r2SCAN gives In4 Ru1 Sc5 (#123) an optical absorption per unit volume of a small spherical particle in water between 400 and 700 nm of 15 μm²/μm³ and an optical absorption per unit volume of a small spherical particle in water between 700 and 1350 nm of 5.9 μm²/μm³. r2SCAN gives K1 Na3 O5 Ru1 (#12) a K 3p orbital occupancy per atom of 6.0, an occupied K 3p band center relative to the valence band maximum of -12.72 eV, a Ru 4d orbital occupancy per atom of 5.4, an occupied Ru 4d band center relative to the valence band maximum of -5.14 eV, an O 2p orbital occupancy per atom of 5.0 and an occupied O 2p band center relative to the valence band maximum of -2.85 eV.